Simulation summary

When a neutral Sc vacancy in ScIrAu$_{2}$ [No. 123] (supercell of 32 atoms) is calculated with DFT-PBEsol, the density of states within about 0.4 eV of the Fermi energy is 0.352 states/eV per atom.

We ran PBEsol+SOC on Ti incorporated on the Sn sublattice in rock-salt SnTe (site fraction 1/16) (remark: doubtful: the moment doesn't fit the electron count, so bands are partly filled on this k-mesh) and found that its total magnetic moment per cell is 1.736 μB, its maximum local spin moment is 1.320 μB and its maximum magnitude of the site-projected orbital moment is 0.207 μB.

We ran r2SCAN+D3(BJ) on a neutral S vacancy (site 4 of 7) in TiMo$_{3}$S$_{7}$Se [No. 6] (24-atom supercell, referenced to the pure elements) and found that its energy of formation is 2.01 eV.

We ran DFT-r2SCAN on YGaCO [No. 12] (remark: doubtful) and found that its electron band mass is 0.53 m_0.